compound; symmetry; system; theory; remark; result
HfBr2(ads) → HfBr(ads) + Br(ads) on HfSi(210) (Si termination, b < c < a setting); -; -; RPBE//rev-vdW-DF2; -; ETS − EIS, with the adsorbed reactant as initial state 1.18 eV
GaAs; #216; fluorine interstitial at the Ga-core 90-degree Shockley partial, Burgers vector 1/6⟨112⟩, line along ⟨110⟩, glide plane (111), core structure: glide set, with the double-period reconstruction, one defect per 16.0 Å of line; r2SCAN; -; "distance between F and its closest neighboring atom at the core, charge +1 1.88 Å; Loewdin partial charge of the fluorine atom at the dislocation core, for overall defect charge +1 -0.45 e; separation between the most favourable binding site and the centre of the dislocation core in charge state +1 1.7 Å; percentage excess in Voronoi volume, in the pristine core, at its preferred site in charge state +1 0.7 %"
near-interface V_O, SiO2 on the polar faces of GaN; -; 3.0 Å into the amorphous SiO2 from interface 1, the Ga face, (0001), of GaN against SiO2, total charge 0, reaction: among the atoms of Si-Si + HF, a step that breaks Ga-F, Si-Si and O-H and forms Ga-H, Si-F and Si-F; RPBE; "one path at one site in one model; not checked against measurements"; "EIS − E(site⁰) − E(HF, gas) -0.22 eV; final-state energy relative to the isolated neutral site and gas-phase HF -1.18 eV"
dissociation of adsorbed CH3OH into adsorbed CH2OH and H on CO-precovered Rh(211) (9.4 CO per nm²); -; 1.07 nm² cell; rev-vdW-DF2; not checked against measurements; reaction energy at infinite separation of the adsorbed species 0.64 eV
MgZn3Se4; #215; indium at the magnesium position, an ordered alloy; r2SCAN; -; "N_unpaired (q = +1) 0.0; N_unpaired (q = 0) 1"
clean m-HfO2(-111); -; "surface Hf atom (bonded to 6 O, and to O of the adsorbate; 1.1 Å below the adsorbate-free surface's top heavy atom) beside reacted SOCl2 (split into ClOS (on Hf and O) and Cl (on Hf)), coverage 0.76 per nm²"; r2SCAN+rVV10; other products may be lower; "minimum Hf–O bond length 2.05 Å; maximum bond distance r_max(Hf–O) 2.25 Å; surface–adsorbate Hf–O bond length 2.39 Å"
corundum (Al2O3); -; vacancy–hafnium defect pair (V_Al–Hf_Al), charge -3, spin 1/2, about C1 symmetry, nucleus: Al with 6 O at 1.81 to 2.03 Å, 3.57 Å from the atom with the most spin; PBEsol on HSE06 geometries; the isotropic part lacks core polarization; "²⁷Al Fermi contact coupling A_iso 45.8 MHz; b(²⁷Al) = (A∥ − A_iso)/2 1.04 MHz"
a Si vacancy near the interface of HfO2/SiO2 on Si0.75Ge0.25(001) strained to Si; -; 3.1 Å into the Si0.75Ge0.25 from interface 4, the lower (001) face of Si0.75Ge0.25 against SiO2, at a site bonded to 2 Ge + 2 Si; HISS; "one site in one model; a nearby site is lower; a lower state of another sort isn't counted; not converged with the cell's size; the same calculation in HSE06 missed its lab check"; "E(+1/0) − EV, with EV of Si0.75Ge0.25 0.23 eV; E(0/-1) − EV, with EV of Si0.75Ge0.25 0.52 eV"